Na$_{4}$LiV$_{3}$O$_{8}$ [C2/m]; r²SCAN+U; volume: 10 Å³ per atom